When the gas-phase dissociative ionization e⁻ + SnMeI3 → SnI3 + CH3⁺ + 2 e⁻ is calculated with PBE0-D3(BJ)//ωB97X-D3(BJ) (remark: not checked against measurements), the 0 K thermochemical threshold energy is 12.50 eV.
We ran PBEsol on r2SCAN+rVV10 geometries on a free-standing (110) film of 8 cation layers cut from monoclinic (P21/c) HfO2 (with 1 × (O replaced by 2 Cl) on each face per 38 Å² cell) (remark: not checked against measurements) and found that its surface energy σ (mean of both faces, relative to the crystal and free HCl and H2O at 0 K) is 0.7 J m⁻², its energy measured from bulk monoclinic (P21/c) and reservoirs of free HCl and H$_{2}$O at 0 K is 194.0 meV per cation, its ΔE$_{rxn}$ per O exchanged for 2 Cl (clean-slab reference, HCl consumed, H$_{2}$O formed, negative if favored) is -2.064 eV and its size of the vacuum-level shift from one face to the other is 0.00 eV.
We ran transition-state theory on HSE06-D3(BJ)//r2SCAN+rVV10 on the reaction [C4H10O3P]* + Ru(tmm)(CO)3 → [C4H10O3P]Ru(tmm)(CO)2* + CO (Ru(tmm)(CO)3 = tricarbonyl(trimethylenemethane)ruthenium) at a full inhibitor layer of butylphosphonic acid (bound by BuPO3H2 + OH* → PC4H10O3* + H2O; 5.6 per nm²) on Cu$_{2}$O(100) surface bearing 5.6 bridging OH groups per nm², representing the native oxide of copper (at a gas pressure of 10 Pa, in a 1.43 nm² simulation cell) (remark: not checked against measurements; from a constrained structure, not a true saddle; the final products' energy is unknown; with estimated vibrations) and found that its common logarithm of the net per-site reaction rate in s⁻¹ at 150 °C, competition from other reactions ignored is -84.6, its common logarithm of the net per-site reaction rate in s⁻¹ at 250 °C, competition from other reactions ignored is -68.6 and its common logarithm of the net per-site reaction rate in s⁻¹ at 350 °C, competition from other reactions ignored is -57.7.
When polar orthorhombic (Pca21) HfO2 with La on 3.12% of the cation sites, Gd on 3.12% of the cation sites and compensating vacancies on 1.56% of the O sites (stress-free, one quasi-random Hf30LaGdO63 cell, uniform polarization reversal with oxygen crossing the cation planes, through Pbcm) is calculated with DFT (r2SCAN) (remark: the same calculation in r2SCAN+rVV10 missed its lab check; real films switch at far lower fields), the theoretical intrinsic coercivity from the steepest slope of the polarization-reversal path, forward is 18.6 MV/cm and the E$_{c}$ (intrinsic, max. path slope, backward) is 18.6 MV/cm.
We ran ωB97M-V//ωB97X-D3(BJ) on the gas-phase dissociative electron attachment e⁻ + VOCl2 → VOCl + Cl⁻ (remark: not checked against measurements; unsure, as CCSD(T) disagrees) and found that its 0 K thermochemical threshold energy is 0.31 eV.
When an O atom (bonded to 3 In; 2.35 Å from the defect) at an O vacancy holding two H (charge 0; as two H on metals; the missing O was bonded to 4 In; nearest metals In at 2.2 Å, In at 2.2 Å, In at 2.2 Å, In at 2.3 Å and In at 3.7 Å) in amorphous indium gallium zinc oxide with an atomic ratio of In:Ga:Zn = 4:1:1 is calculated with LAK on r2SCAN geometries (remark: such values missed their lab check; a learned potential made the glass; includes a lasting rearrangement of the glass), the oxygen-17 quadrupolar coupling C_Q is 5.57 MHz.
When nitrogen vacancy near the Si$_{3}$N$_{4}$/Si(001) interface (2.1 Å into the amorphous Si3N4 from interface 1, total charge +2, reaction: H in the N vacancy → the vacancy + H on a nearby anion) is calculated with DFT (r2SCAN) (remark: one path at one site in one model; not checked against measurements), the forward reaction barrier is 1.65 eV.
When the O_Si defect 2.6 Å beneath the Si-terminated MnP-type RhSi(011) surface (axis convention b < a < c, O relaxes away from the substitutional site) is calculated with rev-vdW-DF2, the h_O above the clean-surface top atomic plane is -2.73 Å, the off-center displacement of O is 1.04 Å, the r(O–nearest Si) is 1.80 Å, the r(O–nearest Rh) is 2.12 Å, the q$_{Bader}$(O) is -1.38 e and the maximal displacement magnitude among host atoms is 0.44 Å.